DFT results

r2SCAN+rVV10 gives the band of the bend of OH bonded to Si (2 modes per cell) at the reacting site before the step Y-O-H* + HfCl4 → Y-O-HfCl3* + HCl (earlier: YCp3 binds at O-H and loses Cp as CpH, then H2O replaces the grafted group's Cp with OH, releasing CpH (twice)) on hydroxylated (101) face of α-cristobalite SiO2 with 4.9 OH nm⁻² present as single silanols (lateral cell size 1.6 nm²) (remark: one OH had gained or lost an atom beforehand, which the equation doesn't show; noisy force constants) an assigned motion's contribution to the vibrational band of 63 %.